* wurtzite GaN (P63mc), Be on Ga's site next to a vacancy of Ga, charge -1, spin 3/2, about C1 symmetry, nucleus: Ga with 4 N at 1.93 to 1.97 Å, 1.93 Å from the atom with the most spin: DD-PBE0 on HSE06 geometries ⁶⁹Ga quadrupole coupling constant -10.3 MHz, spin-up minus spin-down electron count in the atom's Voronoi cell -0.001 electrons
* monoclinic gallium oxide, Be incorporated on the Ga sublattice neighboring Li incorporated on the Ga sublattice (Be_Ga–Li_Ga), charge 0, spin 1/2, on the Ga site with 4 O at a mean 1.84 Å and the Ga site with 4 O at a mean 1.84 Å, about C1 symmetry, nucleus: Ga with 6 O at 1.94 to 2.08 Å, 1.96 Å from the atom with the most spin: HSE ⁶⁹Ga quadrupole coupling constant 11.1 MHz, electric field gradient asymmetry parameter 0.04, spin-up minus spin-down electron count in the atom's Voronoi cell -0.005 electrons, s-orbital spin population in the atom's PAW sphere -0.003 electrons, local p-channel spin population (PAW-sphere projection) -0.005 electrons, Nd↑ − Nd↓ in the atom's PAW sphere 0.001 electrons